First-principles data

crystal	symmetry	case	theory	result	observed
Cu3 La6 Ni1	Amm2	+1% axial strain in the [010] direction	PBEsol	DOS within ~0.2 eV of EF 1.101 states/eV per atom; total energy per atom referenced to zero strain 0.412 meV atom⁻¹; σ_uniaxial (tensile > 0) 0.521 GPa	-
Mg4 S2 Se3 Zn1	Imm2	(001) biaxial strain, ε = -0.75%	PBEsol	total energy per atom referenced to zero strain 0.425 meV atom⁻¹; half-trace of the in-plane stress tensor (compression negative) -0.384 GPa	-
Au1 Cu1 Pb1 Se4 Zn1	I-4	-	r2SCAN	min. optical phonon freq. at Γ (imag. as negative) 25.80 cm^-1	-
In6PAs4Sb	P3m1	-	PET-OMat-S (machine-learned potential)	V/N 30.2 A^3/atom	-
wolframite-type InVO4	P2/c	-0.75% biaxial strain in the (100) plane	r2SCAN	unit-cell parameter a 4.771 Å; lattice constant b 5.589 Å; unit-cell edge length c 4.905 Å; crystal density 5.838 g/cm3; mean NN distance 1.830 Å; shortest bond length from In to its first coordination sphere 2.077 Å	unstrained InVO4 (phase not stated): density = 4.61 g/cm³ (crystalline phase)
Cl2 Cu1 K1	I-42d	(001) biaxial strain, ε = +0.75%	MS1	V/N 24.8 A^3/atom	-
Ca1 Ga1 La1 Si1	Amm2	-	vdW-DF	DOS within ~0.2 eV of EF 0.500 states/eV per atom; Fermi-surface average of vF 3.043 10⁵ m/s	-
B6 Ta1 W2	R-3m	-1.5% axial strain in the [11-20] direction	PET-OMAD-S (machine-learned potential)	V/N 8.8 A^3/atom	-